According to DFT-r2SCAN, LiLuMg₂Cd₄Te₈ [P3m1] has a formation energy per atom of -0.88 eV/atom.